| crystal | space group | system | method | remark | fraction of the mode's kinetic energy localized on the defect's C atom | fraction of the mode's kinetic energy localized on the defect's Si atom | displacement angle θ relative to ⟨111⟩ (defect C) [degrees] |
|---|---|---|---|---|---|---|---|
| zinc-blende InP | F-43m | C on P's site next to Si on In's site, charge 0, C3v symmetry, local vibrational mode: the highest of 6 found about its light atoms, shared by the defect's Si and C | r2SCAN | further local modes may be missing | 0.80 | 0.19 | 0 |